First-principles data

Compound	Symmetry	Functional	Formation energy per atom [eV atom⁻¹]
LiSb3O4I2	Amm2	r²SCAN	-1.25
Ti4Ni3Ga	R-3m	r²SCAN	-0.38
C13H11Cl3O2S4Zn	P-1	r2SCAN+rVV10	-0.18
Ir2PtGe4	C2/m	r²SCAN	-0.32
Na3U4O12	R-3	r2SCAN+U	-3.13
Zr3Zn5	Cmcm	r²SCAN	-0.32
Ca2YZn4Si4	Immm	r²SCAN	-0.50
RhPd4Zn5	P4/mmm	r²SCAN	-0.58